First-principles data

wurtzite AlN with Y on 25% of the cation sites, with the dopants filling whole columns along c, stress-free, Al36Y12N48 cell; DFT (r2SCAN) (remark: the same calculation in r2SCAN+rVV10 missed its lab check); thickness-extensional coupling factor squared, k_t²: 9.4 %
w-BeO:Mg with Mg at 4.17% of cation sites, fully relaxed, single Be46Mg2O48 SQS; DFT (PBEsol) (remark: not checked against measurements); thickness-extensional coupling factor squared, k_t²: 1.0 %
w-AlN:Y with Y at 16.7% of cation sites, (0001) film, equibiaxial strain 0%, one SQS realization, cell contents Al40Y8N48; DFT (PBEsol) (remark: the same calculation in r2SCAN+rVV10 missed its lab check); thickness-extensional coupling factor squared, k_t²: 11.3 %
w-AlN:In with In at 16.7% of cation sites, (0001) film, equibiaxial strain 0%, one SQS realization, cell contents Al40In8N48; DFT (PBEsol) (remark: the same calculation in r2SCAN+rVV10 missed its lab check); thickness-extensional coupling factor squared, k_t²: 5.9 %
w-GaN:Yb with Yb at 33.3% of cation sites, fully relaxed, single Ga32Yb16N48 SQS; DFT (PBEsol) (remark: not checked against measurements); thickness-extensional coupling factor squared, k_t²: 11.4 %
wurtzite GaN with Yb on 4.17% of the cation sites, stress-free, one quasi-random Ga46Yb2N48 cell; DFT (PBEsol) (remark: not checked against measurements); thickness-extensional coupling factor squared, k_t²: 2.0 %
wurtzite GaN with Zn on 6.25% of the cation sites and compensating vacancies on 2.08% of the N sites, fully relaxed, single Ga45Zn3N47 SQS; DFT (PBEsol) (remark: not checked against measurements); thickness-extensional coupling factor squared, k_t²: 1.7 %
wz-AlN with Zr and compensating vacancies on 6.25% and 2.08% of the cation lattice sites, respectively, (0001) film, equibiaxial strain -1%, one SQS realization, cell contents Al44Zr3N48; DFT (PBEsol) (remark: the same calculation in r2SCAN+rVV10 missed its lab check); thickness-extensional coupling factor squared, k_t²: 11.5 %
wurtzite AlN with Ca on 16.7% of the cation sites and Ti on 16.7% of the cation sites, (0001) film at +3% biaxial strain, one quasi-random Al32Ca8Ti8N48 cell; DFT (r2SCAN) (remark: the same calculation in r2SCAN+rVV10 missed its lab check); thickness-extensional coupling factor squared, k_t²: 16.6 %
w-ZnO:Be with Be at 8.33% of cation sites, (0001) film, equibiaxial strain +2%, one SQS realization, cell contents Zn44Be4O48; DFT (PBEsol) (remark: not checked against measurements); thickness-extensional coupling factor squared, k_t²: 10.7 %
wurtzite-structure Al0.67Sc0.33N containing 4.17 at.% zinc and 4.17 at.% hafnium relative to total cations, fully relaxed, single Al28Sc16Hf2Zn2N48 SQS; r²SCAN+rVV10 (remark: this method missed its lab check); thickness-extensional coupling factor squared, k_t²: 23.8 %
wurtzite Al0.67Sc0.33N with Ca on 6.25% of the cation sites and compensating vacancies on 2.08% of the N sites, fully relaxed, single Al29Sc16Ca3N47 SQS; DFT (LDA) (remark: the same calculation in r2SCAN+rVV10 missed its lab check); thickness-extensional coupling factor squared, k_t²: 23.3 %